Computed values

formula & symmetry & system & functional & E_vac − E_F [eV] \\
\hline
titanium copper oxide Ti2Cu2O & P-3m1 & (01-11) facet & r²SCAN & 3.6 \\
Mn2Cu2In3 & Pnma & (103) surface & r²SCAN & 4.0 \\
MoIr5Pt3 intermetallic & Imm2 & (130) facet & r²SCAN & 5.4 \\
Si4O7S2 & C2 & (001) facet & r²SCAN & 7.4 \\
VCoNi2 & Cmcm & (110) surface & r²SCAN & 4.8 \\
Y2RuIr3 intermetallic & R-3m & (11-20) facet & r²SCAN & 4.1 \\
CrGa4 intermetallic & Im-3m & (321) facet, non-spin-polarized & r²SCAN & 4.3 \\
Mn2TaGa intermetallic & Fm-3m & (110) facet & r²SCAN & 4.5 \\